Calculated properties

compound  symmetry  method  result
LaIr<sub>2</sub>SnSb  P4/nmm  r2SCAN meta-GGA  La 5d orbital occupancy per atom 2.1; mean energy of the filled lanthanum 5d states measured from the Fermi level -2.66 eV; La 4f orbital occupancy per atom 0.2; mean energy of the filled lanthanum 4f states measured from the Fermi level -1.84 eV; Ir 5d orbital occupancy per atom 8.2; mean energy of the filled iridium 5d states measured from the Fermi level -2.87 eV
La<sub>4</sub>RuRh<sub>2</sub>  C2/m  r2SCAN meta-GGA  Rh 4d orbital occupancy per atom 8.3; mean energy of the filled rhodium 4d states measured from the Fermi level -2.39 eV